Relaxed structures from a DFT study of these cases:
- an O vacancy with added F near the interface of amorphous Al2O3 on amorphous SiO2
- an O vacancy near the interface of amorphous Al2O3 on amorphous SiO2

They can include metastable forms and reference structures, such as a clean host or a free molecule. Learned potentials proposed many of the starting structures, and made any amorphous part.

A periodic cell (Al52FO147Si35, net moment 1 μB), relaxed in HSE06:
235
Lattice="11 0 0 0 11 0 0 0 24.3453" pbc="T T T"
Al 5.367 1.009 0.135
Al 2.38 8.431 0.054
Al 2.508 2.912 0.152
O 2.885 6.343 0.215
Si 7.127 7.425 0.269
O 1.046 1.964 0.373
Si 8.891 5.159 0.429
O 4.181 8.726 0.358
O 4.085 2.165 0.514
Al 5.995 4.829 0.606
O 2.365 10.305 0.604
Al 0.859 0.229 0.766
Al 10.518 2.814 0.861
O 9.465 1.527 1.205
O 7.644 4.361 1.159
O 6.068 6.553 1.195
Al 9.852 7.763 1.241
O 8.097 8.313 1.262
Al 3.827 10.038 1.606
O 5.144 0.205 1.744
O 9.553 6.04 1.655
O 1.876 8.011 1.704
O 2.643 3.69 1.778
Al 2.394 6.332 1.944
O 5.438 4.108 2.091
Al 4.176 2.945 2.191
O 10.924 3.553 2.409
O 0.618 10.876 2.517
Al 8.514 1.273 2.585
O 10.53 8.531 2.603
Al 7.422 9.103 2.844
O 7.498 10.846 2.795
O 1.199 5.542 2.947
Al 5.446 6.788 2.933
Al 1.263 9.205 2.88
Al 7.134 4.116 3.012
Al 10.323 5.15 3.004
O 5.819 8.47 2.959
O 7.09 2.277 3.106
Al 1.526 3.697 3.201
O 3.7 6.446 3.188
O 3.069 9.902 3.177
Al 5.934 0.867 3.277
O 4.415 1.989 3.643
O 8.762 4.389 3.705
Al 0.321 0.885 3.936
O 1.648 2.017 3.918
O 6.37 5.613 3.935
O 9.603 1.371 3.982
O 8.409 8.402 4.092
O 10.177 6.272 4.334
Al 10.212 8.001 4.339
O 2.78 4.081 4.434
O 0.986 8.567 4.518
Al 3.863 10.314 4.685
O 5.551 10.845 4.701
Al 3.054 5.765 4.777
Al 3.154 2.352 5.001
Al 9.405 2.391 5.418
O 10.857 3.355 5.42
Al 9.152 5.193 5.364
O 0.248 10.904 5.464
O 2.989 0.551 5.61
O 3.576 8.822 5.591
O 4.415 5.735 5.839
Al 6.237 5.947 5.761
Al 7.907 8.221 5.799
O 8.018 6.393 6.023
Al 1.9 8.351 5.965
O 8.383 3.665 6.089
O 2.004 6.604 6.096
O 6.127 7.746 6.099
O 7.973 10.042 6.122
O 9.847 8.351 6.188
Al 6.497 0.028 6.263
Al 9.69 10.44 6.447
Al 1.592 0.161 6.598
O 6.588 1.674 6.6
O 9.509 1.247 6.737
O 3.521 2.985 6.694
O 10.329 5.499 6.743
Al 4.763 8.524 6.852
Al 10.97 3.927 7.047
O 6.097 4.602 7.021
Al 7.107 3.177 7.167
Al 4.339 4.565 7.28
O 1.684 9.522 7.349
O 5.596 9.99 7.302
Al 9.835 6.929 7.619
O 1.264 1.47 7.707
O 1.535 4.241 7.711
Al 1.838 5.957 7.788
O 10.077 10.495 8.195
Al 10.504 1.312 8.334
Al 2.525 2.82 8.259
O 3.513 5.869 8.347
O 10.118 3.106 8.391
O 3.955 8.647 8.423
O 0.503 6.986 8.466
O 8.778 8.116 8.521
O 8.742 5.693 8.757
O 7.338 3.32 8.971
O 4.241 3.637 8.985
Al 2.47 9.349 8.998
Al 5.611 9.616 9.076
Al 8.892 9.709 9.234
Al 8.97 4.045 9.355
Al 7.754 6.99 9.391
O 7.267 10.33 9.391
O 5.109 0.44 9.558
O 6.211 7.852 9.561
Al 5.806 3.661 9.854
O 2.444 10.848 9.911
O 1.948 2.713 9.954
Al 3.701 5.35 10.135
O 10.853 1.014 10.169
O 1.764 5.463 10.248
Al 0.686 6.877 10.24
O 5.574 5.302 10.425
O 1.894 8.255 10.379
Al 6.676 0.712 10.451
Al 1.588 1.207 10.799
O 8.313 1.248 10.847
O 9.514 9.87 10.83
O 9.749 4.138 10.906
Al 4.1 10.866 10.89
O 7.784 6.743 11.131
O 4.007 6.944 11.144
Si 9.649 0.416 11.178
O 5.932 2.465 11.151
Al 5.872 6.995 11.184
O 10.323 7.25 11.171
Al 1.54 3.921 11.295
O 3.335 4.157 11.707
Si 2.856 7.912 11.684
O 5.773 10.919 11.859
O 3.091 0.845 12.015
Si 9.061 7.062 12.136
O 0.964 2.301 12.194
O 7.597 4.01 12.333
F 3.392 9.255 12.348
Si 9.187 4.281 12.414
Si 6.435 2.988 12.642
O 10.146 0.616 12.7
O 0.879 4.832 12.655
O 6 7.804 12.746
O 1.923 7.245 12.773
O 9.297 5.753 13.045
O 8.582 8.223 13.143
Si 10.787 1.977 13.305
Si 3.708 3.989 13.298
Si 6.081 0.227 13.429
O 9.751 3.177 13.415
O 5.309 3.873 13.396
O 6.835 1.67 13.492
Si 3.241 1.027 13.645
Si 1.597 5.87 13.611
Si 7.082 8.414 13.766
O 3.131 2.611 13.94
O 6.916 10.021 14.042
O 4.648 0.42 14.139
O 3.036 5.234 14.094
O 2.13 0.163 14.42
O 0.16 1.701 14.84
O 0.653 6.349 14.797
O 6.991 7.743 15.235
Si 1.085 0.612 15.576
Si 10.968 6.511 16.229
O 0.283 10.361 16.154
O 10.353 7.994 16.435
O 9.783 5.435 16.468
O 1.869 1.324 16.77
Si 6.838 7.851 16.832
O 5.378 7.29 17.245
O 1.13 6.281 17.31
Si 10.691 9.342 17.256
O 7.073 9.425 17.278
O 7.78 6.744 17.542
O 8.133 1.198 17.578
O 1.709 3.741 17.677
Si 8.811 5.532 17.766
O 3.18 8.3 17.922
O 8.158 4.03 17.952
O 9.432 9.991 18.004
Si 7.95 10.597 18.042
Si 1.884 2.208 18.097
Si 1.849 5.23 18.275
O 3.406 5.678 18.3
Si 4.203 7.101 18.303
O 0.7 8.995 18.455
Si 7.993 2.527 18.568
O 3.31 1.994 18.832
O 9.713 6.076 19.006
Si 2.197 8.986 18.994
O 0.76 1.676 19.16
O 6.515 2.287 19.217
O 2.644 10.497 19.227
O 7.278 10.767 19.517
O 1.08 5.22 19.709
O 9.053 2.434 19.814
O 4.711 7.264 19.85
Si 3.333 0.775 19.897
Si 6.335 0.947 20.13
O 4.834 0.402 20.218
Si 10.645 5.733 20.289
O 2.339 8.12 20.357
Si 0.8 1.391 20.772
O 9.692 4.696 21.072
Si 3.668 7.524 21.071
O 2.38 1.207 21.157
Si 9.586 3.121 21.194
O 10.948 0.13 21.282
O 10.984 6.812 21.407
O 0.101 2.635 21.513
O 6.648 1.323 21.637
O 3.38 6.202 21.936
O 4.315 8.63 22.052
O 9.944 8.971 22.112
O 8.607 2.781 22.424
Si 10.109 10.507 22.535
Si 0.016 7.864 22.617
O 8.662 0.181 22.74
Si 7.725 1.484 22.809
O 1.525 8.345 22.93
O 2.503 4.072 23.263
Si 3.435 5.372 23.32
Si 5.053 9.158 23.354
O 5.121 10.729 23.378
O 6.464 8.376 23.534
O 4.965 4.92 23.618
O 7.998 6.238 23.9
O 10.846 10.525 23.952
O 10.484 7.374 24.062
O 6.892 1.727 24.166
O 9.986 4.168 24.235

A periodic cell (Al52FO147Si35, charge -1), relaxed in HSE06:
235
Lattice="11 0 0 0 11 0 0 0 24.3453" pbc="T T T"
Al 2.369 8.454 0.05
Al 5.354 1.031 0.116
Al 2.483 2.927 0.146
O 2.878 6.358 0.228
Si 7.108 7.438 0.281
O 4.172 8.742 0.344
O 1.023 1.975 0.365
Si 8.868 5.169 0.435
O 4.064 2.179 0.496
Al 5.976 4.85 0.61
O 2.372 10.329 0.582
Al 0.862 0.238 0.766
Al 10.492 2.822 0.864
O 9.428 1.54 1.194
O 7.622 4.373 1.16
O 6.041 6.57 1.199
Al 9.835 7.777 1.25
O 8.08 8.327 1.266
Al 3.824 10.049 1.604
O 5.139 0.22 1.718
O 9.532 6.054 1.652
O 1.86 8.035 1.693
O 2.618 3.7 1.764
Al 2.375 6.358 1.963
O 5.412 4.12 2.082
Al 4.151 2.962 2.179
O 10.891 3.556 2.409
O 0.615 10.876 2.507
Al 8.498 1.287 2.592
O 10.518 8.541 2.614
O 7.485 10.855 2.793
O 1.15 5.552 2.9
O 5.782 8.488 2.943
Al 7.396 9.111 2.861
Al 1.254 9.203 2.899
Al 7.111 4.134 3.023
Al 10.292 5.159 3.009
Al 5.405 6.803 2.952
O 7.069 2.291 3.095
Al 1.498 3.721 3.19
O 3.659 6.467 3.227
O 3.059 9.904 3.166
Al 5.912 0.883 3.262
O 4.395 2 3.617
O 8.736 4.412 3.703
Al 0.315 0.892 3.922
O 1.632 2.032 3.888
O 6.335 5.621 3.928
O 9.602 1.392 3.973
O 8.379 8.372 4.079
O 2.749 4.107 4.413
O 10.18 6.268 4.353
Al 10.202 8.001 4.354
O 1.006 8.512 4.515
Al 3.85 10.297 4.682
O 5.533 10.847 4.67
Al 3.027 5.77 4.859
Al 3.131 2.359 4.973
Al 9.419 2.393 5.432
O 10.854 3.387 5.413
Al 9.151 5.196 5.39
O 0.256 10.895 5.423
O 2.976 0.547 5.574
O 3.557 8.8 5.582
Al 6.229 5.947 5.77
Al 7.923 8.209 5.812
O 4.417 5.725 5.863
O 7.995 6.384 5.993
Al 1.877 8.304 5.996
O 8.38 3.652 6.084
O 6.121 7.746 6.126
O 9.847 8.427 6.143
O 7.964 10.046 6.092
Al 6.504 0.033 6.218
O 2.015 6.58 6.229
Al 9.699 10.399 6.421
Al 1.588 0.149 6.573
O 6.579 1.674 6.572
O 3.504 2.976 6.631
O 9.522 1.222 6.717
O 10.303 5.501 6.782
Al 4.741 8.529 6.842
Al 0.011 3.946 7.048
O 6.11 4.592 7.007
Al 7.104 3.166 7.166
O 5.588 10.009 7.247
Al 4.355 4.522 7.295
O 1.692 9.521 7.322
O 1.264 1.461 7.676
O 1.573 4.224 7.718
Al 9.89 6.839 7.818
Al 1.862 5.923 8.052
Al 2.564 2.785 8.243
O 10.1 10.477 8.169
Al 10.51 1.302 8.315
O 10.121 3.102 8.362
O 3.602 5.808 8.416
O 4.001 8.7 8.448
O 8.764 8.095 8.511
O 0.491 6.949 8.613
O 8.713 5.677 8.794
O 4.312 3.445 8.873
O 7.337 3.295 8.968
Al 2.447 9.367 8.982
Al 5.682 9.561 8.987
Al 8.92 9.7 9.209
Al 8.961 4.014 9.344
O 7.294 10.351 9.322
Al 7.748 6.991 9.432
O 6.223 7.883 9.609
O 5.015 0.012 9.774
Al 5.78 3.612 9.842
O 1.938 2.687 9.926
O 2.399 10.871 9.884
O 1.798 5.444 10.15
O 10.793 1.029 10.161
Al 3.708 5.475 10.242
O 1.968 8.292 10.274
O 5.559 5.261 10.429
Al 0.843 6.962 10.534
Al 6.603 0.562 10.556
Al 1.573 1.187 10.778
O 9.509 9.849 10.816
O 8.231 1.163 10.949
O 9.729 4.085 10.892
O 5.882 2.372 11.127
O 10.252 7.22 11.135
Al 3.934 10.558 11.117
Si 9.619 0.393 11.188
Al 1.531 3.908 11.222
O 7.747 6.711 11.161
O 4.047 6.986 11.209
Al 5.866 6.982 11.238
O 3.323 4.146 11.651
Si 3.077 8.256 11.76
O 5.765 10.812 11.994
O 3.048 0.787 12.084
Si 9.043 7.042 12.146
O 0.954 2.297 12.165
O 7.564 3.957 12.275
O 1.744 7.178 12.295
Si 9.152 4.248 12.387
Si 6.399 2.941 12.607
O 0.843 4.821 12.571
O 10.169 0.589 12.697
O 6.063 7.832 12.765
O 9.25 5.713 13.041
Si 3.678 4.02 13.247
O 8.616 8.223 13.163
Si 10.785 1.973 13.277
O 5.28 3.862 13.342
O 9.719 3.148 13.393
Si 1.577 5.967 13.403
F 3.426 8.471 13.353
Si 6.076 0.214 13.526
O 6.815 1.669 13.518
Si 3.237 1.051 13.69
Si 7.119 8.433 13.793
O 3.102 2.652 13.928
O 3.008 5.328 13.945
O 4.646 0.479 14.228
O 6.939 10.029 14.161
O 2.141 0.19 14.491
O 0.683 6.484 14.641
O 0.155 1.729 14.824
O 7.044 7.715 15.243
Si 1.06 0.649 15.589
Si 0.028 6.552 16.097
O 0.241 10.409 16.168
O 9.854 5.462 16.377
O 10.384 8.011 16.393
O 1.816 1.358 16.804
Si 6.893 7.838 16.829
O 1.199 6.296 17.171
Si 10.713 9.339 17.244
O 5.437 7.296 17.272
O 7.126 9.412 17.281
O 7.831 6.715 17.52
O 8.211 1.175 17.569
O 1.706 3.78 17.675
Si 8.896 5.528 17.69
O 8.267 4.011 17.888
O 3.253 8.351 17.942
Si 7.997 10.581 18.044
Si 1.872 2.254 18.112
O 9.468 9.948 18.055
Si 1.88 5.288 18.206
O 3.442 5.71 18.25
Si 4.247 7.124 18.305
O 0.75 8.976 18.415
Si 8.062 2.523 18.531
O 3.309 2.035 18.826
O 9.782 6.081 18.937
Si 2.231 9.014 18.99
O 0.766 1.742 19.201
O 6.567 2.301 19.157
O 2.626 10.538 19.242
O 7.298 10.778 19.505
O 1.145 5.336 19.659
O 9.087 2.44 19.806
Si 3.344 0.814 19.887
O 4.725 7.247 19.866
Si 6.359 0.973 20.086
O 4.853 0.435 20.158
Si 10.69 5.78 20.242
O 2.359 8.147 20.352
Si 0.825 1.416 20.802
O 9.763 4.713 21.014
Si 3.673 7.533 21.073
O 2.414 1.254 21.165
Si 9.601 3.149 21.183
O 0.008 0.125 21.291
O 10.965 6.861 21.38
O 6.649 1.355 21.595
O 0.089 2.626 21.568
O 3.365 6.224 21.949
O 4.322 8.647 22.043
O 9.921 9.007 22.113
O 8.564 2.867 22.381
Si 10.119 10.541 22.532
Si 10.991 7.892 22.614
O 8.695 0.273 22.698
Si 7.716 1.546 22.773
O 1.504 8.361 22.93
O 2.485 4.093 23.259
Si 3.421 5.39 23.332
Si 5.053 9.176 23.349
O 5.129 10.746 23.356
O 6.46 8.39 23.535
O 4.952 4.934 23.614
O 7.973 6.248 23.904
O 10.834 10.54 23.959
O 6.869 1.767 24.122
O 10.452 7.4 24.055
O 9.96 4.177 24.233

A periodic cell (Al52FO147Si35, charge -1), relaxed in HSE06:
235
Lattice="11 0 0 0 11 0 0 0 24.3453" pbc="T T T"
Al 2.151 8.908 0.012
Al 5.431 1.062 0.103
Al 2.496 2.868 0.089
O 0.947 2.042 0.248
O 3.004 6.148 0.311
Si 7.065 7.493 0.302
O 3.978 8.953 0.264
Si 8.816 5.236 0.432
O 4.119 2.185 0.451
Al 5.927 4.883 0.623
O 2.201 10.611 0.632
Al 10.499 2.919 0.827
Al 0.515 0.403 0.866
O 9.666 1.441 1.246
O 7.585 4.422 1.155
O 6.004 6.604 1.201
Al 9.845 7.802 1.225
O 8.088 8.366 1.258
O 9.5 6.096 1.649
O 1.821 8.155 1.59
Al 3.712 10.26 1.561
O 5.154 0.266 1.716
O 2.58 3.547 1.744
Al 2.373 6.478 1.888
O 5.383 4.125 2.087
Al 4.151 2.93 2.158
O 10.868 3.612 2.392
Al 8.546 1.302 2.587
O 10.521 8.536 2.608
O 0.515 10.917 2.598
O 1.175 5.599 2.829
O 7.513 10.888 2.78
Al 5.395 6.86 2.949
Al 7.434 9.145 2.857
Al 1.224 9.265 2.899
O 7.1 2.315 3.04
Al 7.096 4.169 3.015
Al 10.292 5.216 2.991
O 5.841 8.515 2.95
Al 1.504 3.75 3.143
O 3.019 10.01 3.134
O 3.64 6.572 3.182
Al 5.942 0.902 3.286
O 4.396 2 3.627
O 8.726 4.459 3.689
O 1.585 2.09 3.937
O 6.317 5.654 3.907
Al 0.283 0.939 4.017
O 9.568 1.437 4.017
O 8.424 8.473 4.116
O 10.184 6.302 4.343
O 2.76 4.147 4.363
Al 10.216 8.034 4.375
O 0.976 8.632 4.541
Al 3.021 5.83 4.75
Al 3.835 10.379 4.655
O 5.539 10.864 4.704
Al 3.112 2.414 4.981
Al 9.136 5.21 5.377
Al 9.362 2.416 5.484
O 10.79 3.401 5.492
O 3.587 8.865 5.481
O 0.201 10.957 5.52
O 2.957 0.614 5.585
Al 6.199 5.982 5.748
O 4.384 5.766 5.798
Al 7.858 8.227 5.802
O 7.971 6.411 5.973
O 1.974 6.658 6.045
Al 1.944 8.431 5.997
O 8.314 3.685 6.081
O 6.079 7.788 6.091
O 9.823 8.375 6.225
O 7.912 10.032 6.207
Al 6.411 10.994 6.325
Al 9.643 10.46 6.492
Al 1.586 0.23 6.633
O 6.529 1.659 6.561
O 3.48 3.05 6.656
O 10.296 5.556 6.746
O 9.434 1.265 6.787
Al 4.61 8.442 6.892
O 6.061 4.611 6.976
Al 10.93 3.991 7.122
Al 7.036 3.166 7.158
Al 4.319 4.61 7.256
O 1.753 9.625 7.353
O 5.501 9.944 7.421
Al 9.907 6.994 7.646
O 1.194 1.595 7.652
O 1.517 4.348 7.708
Al 1.89 6.06 7.757
Al 2.481 2.904 8.23
O 10.041 10.52 8.228
O 3.562 5.944 8.302
Al 10.48 1.346 8.352
O 10.092 3.131 8.469
O 0.549 7.037 8.478
O 8.813 8.109 8.605
O 8.785 5.618 8.758
O 7.255 3.244 8.943
Al 2.895 9.415 8.941
O 4.12 3.714 8.967
Al 5.88 9.331 9.077
Al 8.898 9.728 9.287
Al 8.844 3.974 9.422
Al 7.867 6.886 9.434
O 7.243 10.379 9.437
O 6.297 7.665 9.547
O 2.603 0.133 9.615
O 5.285 1.421 9.658
O 1.901 2.803 9.92
Al 5.657 3.337 9.895
O 4.447 9.63 9.99
Al 3.774 5.351 10.057
O 10.965 0.949 10.151
Al 0.834 6.992 10.245
O 1.866 5.523 10.261
O 5.593 5.139 10.422
O 2.073 8.355 10.359
Al 6.827 0.934 10.457
Al 4.231 0.286 10.567
Al 1.656 1.25 10.703
O 8.509 1.313 10.661
O 9.511 9.885 10.883
O 9.367 4.087 11.058
O 4.106 6.907 11.108
O 10.407 7.294 11.133
Si 9.751 0.432 11.162
O 7.877 6.66 11.168
Al 5.944 6.777 11.21
Al 1.631 3.957 11.285
O 6.327 2.689 11.414
O 5.859 0.087 11.738
Si 3.01 7.939 11.665
O 3.395 4.071 11.751
O 3.119 0.833 11.9
Si 9.17 7.079 12.129
O 1.014 2.307 12.155
F 3.578 9.178 12.438
Si 9.16 4.337 12.626
O 0.909 4.854 12.602
O 10.15 0.681 12.699
O 2.01 7.228 12.693
O 6.066 7.645 12.743
Si 6.529 3.064 12.967
O 7.634 4.184 13.119
O 9.488 5.839 13.092
O 8.624 8.239 13.111
Si 6.103 0.233 13.345
Si 10.873 2.007 13.296
Si 3.681 3.913 13.355
Si 3.242 0.955 13.54
O 9.915 3.245 13.511
O 5.251 3.797 13.627
Si 1.636 5.888 13.555
O 6.883 1.628 13.66
Si 7.111 8.363 13.721
O 3.071 2.515 13.932
O 6.874 9.964 13.916
O 4.652 0.375 14.027
O 3.007 5.179 14.118
O 2.146 0.058 14.316
O 0.256 1.666 14.823
O 0.715 6.409 14.752
O 7.038 7.753 15.227
Si 1.164 0.543 15.51
O 0.33 10.322 16.119
Si 0.045 6.478 16.192
O 9.848 5.41 16.425
O 10.432 7.95 16.469
O 1.99 1.222 16.707
Si 6.885 7.817 16.822
Si 10.754 9.323 17.241
O 1.201 6.169 17.263
O 5.442 7.222 17.265
O 7.109 9.389 17.298
O 8.187 1.161 17.538
O 7.851 6.718 17.515
O 1.706 3.62 17.701
Si 8.882 5.505 17.725
O 8.233 3.999 17.905
O 3.181 8.134 17.875
O 9.483 9.96 17.985
Si 8.002 10.568 18.026
Si 1.939 2.076 18.055
Si 1.899 5.125 18.25
O 3.469 5.545 18.276
Si 4.244 6.984 18.293
Si 8.061 2.498 18.515
O 0.77 9.028 18.45
O 3.356 1.923 18.824
Si 2.276 8.912 18.948
O 9.773 6.026 18.986
O 0.828 1.441 19.087
O 2.876 10.378 19.12
O 6.578 2.28 19.162
O 7.355 10.772 19.513
O 1.137 5.18 19.689
O 9.12 2.388 19.763
O 4.715 7.184 19.847
Si 3.423 0.682 19.861
Si 6.418 0.965 20.111
O 4.928 0.415 20.25
Si 10.698 5.674 20.271
O 2.364 8.087 20.336
Si 0.859 1.275 20.718
O 9.741 4.629 21.049
O 2.421 1.012 21.11
Si 9.713 3.046 21.133
Si 3.691 7.51 21.076
O 0.268 2.636 21.331
O 10.921 0.137 21.357
O 0.026 6.742 21.408
O 6.761 1.411 21.596
O 3.396 6.236 21.994
O 4.342 8.69 21.974
O 9.946 8.909 22.058
O 8.871 2.59 22.426
Si 0.021 7.819 22.593
Si 10.083 10.424 22.558
O 8.608 0.032 22.771
Si 7.812 1.429 22.794
O 1.506 8.396 22.88
O 2.567 4.017 23.185
Si 3.484 5.327 23.336
Si 4.977 9.254 23.318
O 5.136 10.823 23.304
O 5.041 4.884 23.537
O 6.357 8.454 23.61
O 7.946 6.329 23.903
O 10.798 10.399 24.002
O 10.495 7.369 24.051
O 7.001 1.714 24.155
O 9.879 4.225 24.213

A periodic cell (Al52FO147Si35, net moment 1 μB), relaxed in HSE06:
235
Lattice="11 0 0 0 11 0 0 0 24.3453" pbc="T T T"
Al 2.199 8.89 0.002
Al 5.476 1.036 0.1
Al 2.548 2.846 0.096
O 1.007 2.016 0.266
O 3.078 6.116 0.319
Si 7.123 7.448 0.276
O 4.026 8.925 0.264
Si 8.893 5.208 0.423
O 4.158 2.147 0.453
Al 6.004 4.825 0.597
O 2.247 10.581 0.653
Al 10.572 2.901 0.849
Al 0.567 0.386 0.883
O 7.666 4.383 1.15
O 6.078 6.548 1.189
Al 9.907 7.78 1.19
O 8.148 8.335 1.223
O 9.736 1.426 1.272
O 9.564 6.077 1.649
O 1.89 8.132 1.586
Al 3.771 10.227 1.557
O 5.202 0.25 1.726
O 2.642 3.507 1.771
Al 2.443 6.462 1.882
O 5.462 4.06 2.064
Al 4.216 2.88 2.154
O 10.95 3.6 2.414
Al 8.61 1.263 2.595
O 10.593 8.515 2.572
O 0.584 10.918 2.63
Al 7.498 9.112 2.809
O 7.571 10.855 2.777
O 1.26 5.594 2.865
Al 5.467 6.831 2.918
O 5.906 8.487 2.9
Al 1.286 9.258 2.872
Al 7.164 4.12 2.99
Al 10.35 5.195 2.99
O 7.168 2.272 3.072
O 3.071 9.998 3.138
Al 1.585 3.754 3.168
O 3.712 6.571 3.179
Al 6.001 0.862 3.282
O 4.444 1.974 3.65
O 8.781 4.43 3.687
O 6.358 5.591 3.886
O 9.625 1.386 4.041
O 1.618 2.117 4.037
Al 0.347 0.92 4.053
O 8.509 8.448 4.064
Al 10.281 8.003 4.325
O 2.862 4.165 4.39
O 10.25 6.271 4.356
O 1.01 8.634 4.524
Al 3.067 5.863 4.739
Al 3.869 10.381 4.655
O 5.58 10.822 4.697
Al 3.179 2.423 5.009
Al 9.226 5.138 5.381
Al 9.344 2.395 5.471
O 10.716 3.467 5.493
O 3.579 8.843 5.465
O 3.027 0.607 5.631
O 0.288 10.92 5.571
Al 6.298 5.93 5.681
Al 7.968 8.201 5.736
O 6.213 7.766 5.811
O 4.419 5.976 5.856
O 8.062 6.369 6.003
Al 1.942 8.419 5.978
O 8.264 3.639 6.067
O 1.971 6.659 6.051
O 9.873 8.367 6.205
O 7.95 9.997 6.204
Al 6.42 10.912 6.322
Al 9.682 10.437 6.487
O 6.513 1.567 6.647
Al 4.754 8.221 6.62
Al 1.657 0.235 6.67
O 3.484 3.094 6.684
O 9.476 1.243 6.77
O 10.335 5.546 6.792
O 6.014 4.577 6.902
Al 6.986 3.123 7.146
Al 10.912 3.962 7.151
Al 4.29 4.688 7.27
O 5.465 9.755 7.313
O 1.911 9.594 7.425
Al 9.844 6.978 7.636
O 1.21 1.59 7.68
O 1.494 4.334 7.727
Al 1.797 6.05 7.749
O 10.052 10.497 8.234
Al 2.476 2.929 8.268
O 3.48 6.016 8.315
Al 10.47 1.335 8.359
O 10.048 3.115 8.471
O 0.502 7.08 8.474
O 8.747 8.121 8.571
O 8.748 5.63 8.763
O 7.192 3.277 8.933
O 4.068 3.783 8.978
Al 5.812 9.307 9.002
Al 2.635 9.568 9.114
Al 8.828 9.747 9.252
Al 8.8 3.975 9.422
Al 7.818 6.901 9.43
O 7.152 10.391 9.363
O 6.234 7.673 9.537
O 5.183 1.44 9.625
O 2.461 0.206 9.711
O 4.306 9.676 9.784
Al 5.602 3.378 9.89
O 1.849 2.851 9.953
Al 3.708 5.384 10.078
O 10.893 0.986 10.17
Al 0.75 7 10.24
O 1.8 5.56 10.27
Al 6.736 0.946 10.406
O 5.535 5.169 10.43
O 1.987 8.382 10.371
Al 4.161 0.315 10.58
O 8.416 1.329 10.61
Al 1.559 1.336 10.789
O 9.41 9.918 10.859
O 9.348 4.092 11.053
O 4.048 6.953 11.088
O 10.337 7.328 11.127
Si 9.655 0.464 11.151
O 7.818 6.679 11.16
Al 5.898 6.79 11.219
Al 1.568 4.01 11.314
O 6.236 2.685 11.388
O 5.758 0.07 11.686
Si 2.951 7.957 11.678
O 3.334 4.128 11.765
O 3.066 0.9 11.919
Si 9.106 7.102 12.129
O 0.931 2.353 12.2
F 3.544 9.252 12.329
Si 9.109 4.355 12.62
O 0.856 4.917 12.62
O 10.04 0.726 12.686
O 1.977 7.282 12.73
O 6.002 7.652 12.747
Si 6.468 3.071 12.938
O 7.569 4.195 13.056
O 9.422 5.86 13.084
O 8.562 8.268 13.094
Si 6.031 0.24 13.306
Si 10.778 2.023 13.331
Si 3.631 3.953 13.371
O 9.848 3.283 13.542
Si 3.183 1.005 13.562
O 6.837 1.625 13.594
O 5.202 3.805 13.616
Si 1.589 5.932 13.588
Si 7.054 8.375 13.722
O 6.799 9.976 13.875
O 4.598 0.412 14.011
O 3.006 2.564 13.952
O 2.966 5.224 14.132
O 2.088 0.094 14.315
O 0.159 1.639 14.842
O 0.657 6.461 14.762
O 7.011 7.776 15.223
Si 1.105 0.543 15.53
O 0.315 10.297 16.136
Si 0.009 6.49 16.218
O 9.826 5.405 16.427
O 10.385 7.95 16.515
O 1.936 1.234 16.711
Si 6.874 7.831 16.825
O 1.194 6.173 17.25
O 5.425 7.246 17.249
Si 10.737 9.319 17.281
O 7.117 9.4 17.296
O 7.83 6.718 17.506
O 8.171 1.17 17.556
O 1.718 3.629 17.691
Si 8.858 5.505 17.728
O 8.208 4.004 17.916
O 3.182 8.165 17.892
O 9.482 9.982 18.023
Si 7.996 10.577 18.044
Si 1.931 2.086 18.064
Si 1.899 5.133 18.24
O 3.464 5.565 18.263
Si 4.24 7.002 18.289
Si 8.05 2.506 18.537
O 0.76 9.011 18.479
O 3.362 1.91 18.799
O 9.762 6.035 18.975
Si 2.268 8.914 18.98
O 0.83 1.477 19.12
O 6.579 2.283 19.206
O 2.832 10.388 19.184
O 7.346 10.766 19.528
O 1.132 5.18 19.674
O 9.125 2.405 19.772
O 4.733 7.178 19.839
Si 3.421 0.701 19.875
Si 6.416 0.956 20.137
O 4.922 0.415 20.262
Si 10.698 5.689 20.252
O 2.38 8.062 20.35
Si 0.876 1.306 20.751
O 2.447 1.087 21.131
Si 9.703 3.075 21.141
O 9.747 4.657 21.051
Si 3.717 7.492 21.074
O 10.993 0.13 21.402
O 0.245 2.643 21.375
O 0.043 6.773 21.369
O 6.764 1.365 21.631
O 3.442 6.216 21.999
O 4.369 8.673 21.974
O 9.963 8.918 22.093
O 8.825 2.659 22.424
Si 0.052 7.817 22.578
Si 10.134 10.429 22.591
O 8.682 0.084 22.807
Si 7.835 1.448 22.807
O 1.537 8.392 22.875
O 2.613 3.997 23.198
Si 3.543 5.299 23.332
Si 5.025 9.217 23.312
O 5.197 10.784 23.32
O 5.098 4.845 23.525
O 6.398 8.4 23.591
O 8.01 6.283 23.889
O 10.549 7.314 24.028
O 10.836 10.363 24.046
O 7.035 1.717 24.182
O 9.97 4.201 24.225
